Calculated properties

Pb3GeSSe2Te, free-standing 2D crystal, uniaxial Δa/a0 = +0.75%, with a the shortest lattice vector; HSEsol (remark: doubtful); E_vac − E_CBM 3.5 eV
Hf2SSe3, free-standing 2D crystal; PBE; E_vac − E_CBM 5.1 eV
AgInI2, free-standing 2D crystal, uniaxial Δa/a0 = -0.8%, with a the shortest lattice vector; LAK; E_vac − E_CBM 3.2 eV
InGaSe2, free-standing 2D crystal, uniaxial Δa/a0 = +2%, with a the shortest lattice vector; revPBE (remark: doubtful); E_vac − E_CBM 4.6 eV
Al2SeS, free-standing 2D crystal; r2SCAN; E_vac − E_CBM 3.9 eV
WSTe, free-standing 2D crystal; HSE06@PBE (remark: doubtful); E_vac − E_CBM 4.1 eV
BiInSe3, sheet, +0.75% biaxial strain in its plane; PBEsol (remark: doubtful); E_vac − E_CBM 4.7 eV
Ge4NBr4Cl, free-standing 2D crystal; PBEsol (remark: doubtful); E_vac − E_CBM 3.6 eV